First-principles data

Task: estimate the DFT (LDA) result for In substituting for Ge in α-quartz GeO2 in P3121 (1 in 9) (remark: doubtful: it includes the strain energy of another functional's geometry).
Answer: substitution energy E_sub 3.08 eV

Q: What does DFT-r2SCAN give for C substituting for N (site 4 of 4) in Sc2InN3 in C2/m (8.33% C)?
A: The total spin moment ms of the cell is 0.998 μ_B and the largest on-site spin moment is 0.267 μ_B.

Measurements on Fe2GaO4 (Fd-3m) find a saturation moment per atom of 0.667 μB (spinel, slowly cooled).
Q: What does PBE+U give for Fe2GaO4 in Fd-3m?
A: The total magnetic moment per atom is 1.29 μB per atom.

Task: estimate the DFT (LDA) result for a neutral Pb vacancy (next to 3 Br and 3 I) in Pb2SnBr2I4 in P3m1 (36-atom cell).
Answer: total spin moment ms of the cell 0.000 μ_B and largest on-site spin moment 0.000 μ_B

Task: estimate the DFT-r2SCAN result for a neutral silicon vacancy (site 2 of 5) in ordered TiSi0.875Ge0.125 in P2/m (supercell size: 32 atoms, reference: pure elements).
Answer: energy of formation 1.79 eV

Q: What does DFT-PBE give for a (010)-oriented surface of CoNiGeSi in Pmn2_1 (5.3 Å thick) (remark: doubtful: it includes the strain energy of another functional's geometry)?
A: The E_surf is 2.01 J/m².

Q: What does DFT-r2SCAN give for a sheet of WSeTe?
A: The mean in-plane stiffness (2D Young's modulus) is 107.2 N/m.

Task: estimate the DFT-r2SCAN result for a (10-10)-oriented surface of wurtzite AlP (13.4 Å thick).
Answer: average nearest-neighbour interatomic distance 2.331 Å, slab thickness between the outermost nuclei 11.52 Å and shortest interatomic distance d_min 2.245 Å